Calculated properties

CaMg5As4 [P-3m1], -1.5% biaxial strain in the (10-10) plane; optB88-vdW; V/N 22.2 Å³ per atom
Hf₂CN₄ [P3̄m1], [0001] axis strained by +2%, remaining dimensions unchanged; DFT (PBEsol); calculated lowest direct band-gap energy E_dir 2.758 eV
V₂Al₃Zn₃ [C222]; hybrid DFT (HSE06); calculated electronic band gap 0.00 eV
CuCNS [P63mc]; DFT (r2SCAN); lowest ω_opt(Γ) (< 0 if imaginary) 26.53 cm⁻¹; average high-frequency dielectric constant 4.587; n∞ (orientational average) 2.142; optical birefringence (extraordinary minus ordinary) 0.562